First-principles data

r2SCAN+rVV10 shifted to the HSE06 gap predicts that NpH3CPO5 (space group No. 2) has a lowest photon energy with direct absorption coefficient α_dir ≥ 1 μm⁻¹ of 4.18 eV, a calculated absorption onset energy minus bandgap of 0.50 eV, a lowest photon energy with direct absorption coefficient α_dir ≥ 10 μm⁻¹ of 5.19 eV, an α_direct at λ = 589 nm of 0.00 per μm and a theoretical maximum power conversion efficiency of a 0.5 μm thick solar cell from direct absorption of 0.0 %.
r2SCAN+rVV10 gives Rb4BeSb2 (space group R-3m) a zz component of the Be electric-field-gradient tensor in its principal axis system of -1.05 ×10²¹ V/m², a quadrupole asymmetry parameter for beryllium of 0.00, a magnitude of e²qQ/h at the Be site of 1.34 MHz, a highest nuclear quadrupole resonance frequency of beryllium of 0.669 MHz, a zz component of the Sb electric-field-gradient tensor in its principal axis system of -2.98 ×10²¹ V/m² and a quadrupole asymmetry parameter for antimony of 0.00.
DFT (r2SCAN) predicts that Au2Ho (space group No. 139) has an average interband ε₂ between 800 and 2500 nm of 11.
DFT (r2SCAN) gives Be5Rh6Ta (space group No. 71) an interband part of Im ε(ω) at a photon energy of 3 eV of 17 and an interband part of Im ε(ω) at a photon energy of 5 eV of 8.8.
DFT (r2SCAN) gives Lu(CH3ON)2(HCO2)3 (space group No. 5) a N–H nearest-neighbor distance of 1.01 Å, a H–C nearest-neighbor distance of 1.09 Å, a C–O nearest-neighbor distance of 1.24 Å and a Lu–O nearest-neighbor distance of 2.26 Å.
DFT (r2SCAN) gives SnRhF6 (space group No. 2) a single-crystal elastic constant C44 of 31.2 GPa, a single-crystal elastic constant C55 of 40.9 GPa, a single-crystal elastic constant C66 of 22.4 GPa, a single-crystal elastic constant C14 of 16.9 GPa, a single-crystal elastic constant C15 of -6.0 GPa and a single-crystal elastic constant C16 of 3.9 GPa.
hybrid DFT (HSE06) gives WAg3O3F3 (space group No. 146) a calculated Eg of 3.20 eV.
DFT (r2SCAN) gives CuMg2Y2 (space group No. 72) an unscreened plasma frequency of 2.55 eV, a √⟨v_F²⟩ of 3.07 ×10⁵ m/s, a resistivity–mean free path product (ρλ) of 25.9 ×10⁻¹⁶ Ω m², a plasma frequency along the direction where it is lowest of 2.38 eV, an ωp,max of 2.78 eV and a resistivity scaling figure of merit ρλ for the best axis of 22.4 ×10⁻¹⁶ Ω m².
DFT (r2SCAN) predicts that Rh3Zn2Ga (space group Cmmm) has an unscreened Drude plasma frequency ħω_p of 6.32 eV, a lowest unscreened intraband plasma energy over electric-field directions of 6.24 eV, an energy of the lowest plasmon mode of 19.14 eV, a solar absorptance of an opaque sample of 40 %, a T_vis of a 10 nm film of 28 % and a hyperbolic spectral bandwidth Δ(ħω) of 0.00 eV.
r2SCAN + SOC predicts that Sc2BaTe4 (space group No. 62) has a r2SCAN-calculated gap including spin-orbit effects of 0.46 eV.
r2SCAN+rVV10 gives Au3KS2 (space group No. 164) a mean Bader charge on potassium atoms of 0.86 e, a mean Bader charge on gold atoms of 0.04 e and a mean Bader charge on sulfur atoms of -0.49 e.
DFT (r2SCAN) predicts that CoMnS4 (space group P21/c) has a total magnetic moment per atom of 0.00 μB per atom.
r2SCAN+U shifted to the HSE06 gap gives IrSnCrO6 (space group No. 102) a calculated absorption onset energy minus bandgap of 0.01 eV, a lowest photon energy with direct absorption coefficient α_dir ≥ 10 μm⁻¹ of 1.21 eV, an α_direct at λ = 589 nm of 21 per μm and a theoretical maximum power conversion efficiency of a 0.5 μm thick solar cell from direct absorption of 33.2 %.
DFT (r2SCAN) gives Heusler VFe2Si an interband part of Im ε(ω) at a photon energy of 3 eV of 28 and an interband part of Im ε(ω) at a photon energy of 5 eV of 9.0.
DFT (r2SCAN) gives Zn4La3Sr (space group No. 123) a magnitude of e²qQ/h at the Zn site of 1.33 MHz and a highest nuclear quadrupole resonance frequency of zinc of 0.389 MHz.
DFT (r2SCAN) gives NaPTeO5 (space group No. 2) a single-crystal elastic constant C44 of 35.7 GPa, a single-crystal elastic constant C55 of 23.5 GPa, a single-crystal elastic constant C66 of 31.4 GPa, a single-crystal elastic constant C14 of -4.7 GPa, a single-crystal elastic constant C15 of 17.5 GPa and a single-crystal elastic constant C16 of -2.2 GPa.